We ran HSE06 hybrid DFT on Sn2Ge2Se3Te in Pm (+4.5% uniaxial strain along [010], other dimensions held) and found that its theoretical lowest direct band-gap energy E_dir is 1.092 eV.
When Na6OSI2 in Fm-3m is calculated with DFT (PBEsol), the theoretical lowest direct band-gap energy E_dir is 2.243 eV.
We ran HSE06 hybrid DFT on Sc2InGaN4 in Pm and found that its theoretical lowest direct band-gap energy E_dir is 2.766 eV.
When HfO2 in P42/nmc (at 5 GPa) is calculated with r2SCAN meta-GGA, the theoretical lowest direct band-gap energy E_dir is 5.387 eV. As measured, HfO2 (phase not stated) at ambient pressure has a smallest direct gap of 5.9 eV.